Calculated properties

[the study of adsorption in BEEF-vdW (on RPBE's structures)] titanium phosphide Ti8P9 [P-3m1], (0001) slab, slab: large: BEEF-vdW ensemble spread of the O* binding energy = 0.11 eV, σ(E_ads) of CH3 from the BEEF-vdW ensemble = 0.12 eV, BEEF-vdW ensemble spread of the difference between the O* and CH3* binding energies = 0.17 eV
[the study of adsorption in BEEF-vdW (on RPBE's structures)] Co3Al4 intermetallic [R-3m], (0001) slab: BEEF-vdW ensemble spread of the O* binding energy = 0.31 eV, BEEF-vdW ensemble spread of the N* binding energy = 0.27 eV, BEEF-vdW ensemble standard deviation of E_ads(N) − E_ads(O) = 0.23 eV
[the study of adsorption in BEEF-vdW (on RPBE's structures)] La2Sb2Se3Sr(001) slab [P4/nmm], slab: large: BEEF-vdW ensemble spread of the O* binding energy = 0.34 eV
[the study of adsorption in BEEF-vdW (on RPBE's structures)] Pd9S16Se8Ti12(0001) slab [R-3m], slab: large: BEEF-vdW ensemble spread of the O* binding energy = 0.79 eV, σ(E_ads) of OOH from the BEEF-vdW ensemble = 0.33 eV, BEEF-vdW ensemble spread of the difference between the O* and OOH* binding energies = 0.63 eV
[the study of adsorption in BEEF-vdW (on RPBE's structures)] hafnium zirconium thallium carbide Hf2Zr2Tl2C3 [P-3m1], (0001) slab, slab: large: BEEF-vdW ensemble spread of the O* binding energy = 0.26 eV
[the study of adsorption in BEEF-vdW (on RPBE's structures)] yttrium palladium boride Y2Pd6B [P4/mmm], (112) slab, slab: large: BEEF-vdW ensemble spread of the O* binding energy = 0.34 eV
[the study of adsorption in BEEF-vdW (on RPBE's structures)] CoNi3 intermetallic [R-3m], (0001) slab, slab: large: BEEF-vdW ensemble spread of the O* binding energy = 0.20 eV
[the study of adsorption in BEEF-vdW (on RPBE's structures)] Ag8ZnAl7O16 [R-3m], (01-12) surface, slab: large: BEEF-vdW ensemble spread of the O* binding energy = 0.12 eV, σ(E_ads) of OOH from the BEEF-vdW ensemble = 0.34 eV, BEEF-vdW ensemble spread of the difference between the O* and OOH* binding energies = 0.29 eV